Simulation summary

We ran DFT (PBEsol) on ZrO₂:In (Pca2₁, 6.25% cation-site substitution, 1.56% of O sites vacant for charge balance) (+2% biaxial strain relative to the polar phase's (001) plane, lowest-energy orientation for this phase, one Zr₃₀In₂O₆₃ SQS cell) (remark: not checked against measurements) and found that its minimum pseudocubic lattice parameter is 4.998 Å, its intermediate pseudocubic lattice parameter is 5.161 Å and its longest pseudocubic lattice parameter is 5.362 Å. When [Hf(C₂O₄)(OH)(H₂O)₄]+ (solvent: water) (pentagonal bipyramidal, singlet, ligand bound by 2 carboxyl O; ligand, in any protonation state: oxalate) is calculated with ωB97M-V/SMD//B3LYP-D4 with no outer waters, the net atomic charge of hafnium from intrinsic atomic orbitals is 1.77 e, the IAO charge of oxalate is -1.31 e, the ⟨q_IAO⟩ of the H₂O ligands is 0.22 e, the sum of IAO atomic charges over the OH ligand is -0.34 e and the q_IAO(most positive H) is 0.452 e. We ran HSE06 hybrid DFT on Mo_Ti in antiferrodistortive SrTiO₃ (charge +1, spin 1/2, about C1 symmetry, nucleus: O with 1 Mo at 1.89 Å, 1 Ti at 2.10 Å and 2 Sr at 2.72 to 2.73 Å, 1.89 Å from the atom with the most spin) (remark: some of the distortion may be the host's own) and found that its principal component of A(¹⁷O) with the smallest absolute value is -0.17 MHz, its intermediate-magnitude principal value of the ¹⁷O hyperfine tensor is 4.15 MHz, its largest-magnitude principal value of the ¹⁷O hyperfine tensor is 4.25 MHz and its core-polarization contribution to the ¹⁷O isotropic hyperfine coupling constant is -3.00 MHz. We ran r²SCAN+rVV10 on the band of the Ru-O stretch of OH bonded to Ru (mixed with the Ru-O stretch of O bonded to Ru and Si; one mode per cell) at the reacting site after the step O-Ru(C5H5)* + H2O + H2O → O-Ru(OH)* + CpH + H2O (earlier: RuCp2 binds at O-H and loses Cp as CpH) on (101)-oriented alpha-cristobalite SiO₂ with 4.9 Q3 Si-OH surface sites per nm² (cell area 1.6 nm²) (remark: the product may have lower forms; less sure, as it couples to atoms that were held) and found that its contribution of the assigned motion to the band is 55 %. When a Mg_Si-P_Si pair in β-Si₃N₄ (P6₃/m, No. 176) (charge 0, spin 1/2, about C1 symmetry, nucleus: N with 3 Si at 1.73 to 1.75 Å, 2.75 Å from the atom with the most spin) is calculated with r²SCAN on HSE06 geometries (remark: in a test radical the isotropic part was over 25% off the all-electron value), the isotropic hyperfine parameter A_iso of ¹⁴N is 3.16 MHz and the ¹⁴N anisotropic hyperfine constant b (A∥ = a + 2b) is 1.93 MHz. When a Zn_Al-V_O pair in alpha-Al₂O₃ (charge +2, spin 1/2, about C1 symmetry, nucleus: O with 4 Al at 1.86 to 1.98 Å, 5.9 Å from the atom with the most spin) is calculated with HSE06 hybrid DFT, the PAW-sphere p spin population of the atom is 0.024 electrons. When the reaction Sr(OiPr)* + F* + iPrOH(g) → Sr(OiPr)2* + HF(g) at a top Sr atom (originally bonded to 7 F) on SrF2(111) (1.29 nm² cell) is calculated with RPBE//r²SCAN+rVV10 (remark: not checked against measurements), the ΔE_rxn for the ligand-uptake step is 1.20 eV. We ran r²SCAN-D4//ωB97X-D3(BJ) on the gas-phase dissociation WO2(NEt2)2 → WO2(NEt2) + NEt2 (remark: not checked against measurements) and found that its dissociation energy at 0 K is 3.72 eV. We ran HSE06 hybrid DFT on a La_Hf-Nb_Hf pair in monoclinic HfO₂ (P2₁/c, No. 14) (charge state +1, total spin 1/2, approximate point group C1) and found that its total hafnium spin population is -0.03 electrons, its total lanthanum spin population is 0.02 electrons, its total niobium spin population is 0.00 electrons and its total oxygen spin population is 1.01 electrons. We ran r²SCAN with half a core hole on an O atom (neighbours Zn at 1.91 Å (which has 4 O), Zn at 1.96 Å (4 O), Zn at 2.00 Å (4 O), In at 2.18 Å (5 O)) in amorphous In-Zn oxide (In:Zn = 1:2) (defect-free, quenched sample 1, 1 eV broadening, energy scale calibrated to ZnO's measured peak) (remark: such values missed their lab check; a learned potential made the glass) and found that its O K-edge absorption threshold (taken at a cross-section of 0.25 Mb) is 531.86 eV, its center of gravity of the O K-edge absorption from 528 to 548 eV is 538.83 eV, its location of the 1st of 2 maxima in the O K-edge absorption cross-section is 537.1 eV and its O K-edge photoabsorption peak location (no. 2 of 2) is 547.1 eV. When Nb on Si's site in HfSiO4 (I41/amd) is calculated with r²SCAN with HSE06 band edges (remark: a further charge may be stable; this method missed its lab check), the maximum stable charge state is 1 e. When the reaction Si-O + H2O → Si-OH + H-O of one molecule with one Si-O bond in amorphous-phase TiSi₂O₆ (for one 1.66 Å Si–O bond chosen for a low-energy transition state, attacked Si bonded to 4 O, leaving O bonded to 1 Si and 1 Ti with a bond angle of 142°) is calculated with transition-state theory on r²SCAN+rVV10 (remark: not checked against measurements; a learned potential made the glass; other bonds change too; the search is unsure in glasses with a metal; rough, as the saddle's unstable mode wasn't resolved; no tunnelling or back reaction), the decadic logarithm of the rate coefficient in s⁻¹ for a molecule in the site neighbouring the bond at 400 °C is 10.2 and the decadic logarithm of the rate coefficient in s⁻¹ for a molecule in the site neighbouring the bond at 900 °C is 11.4.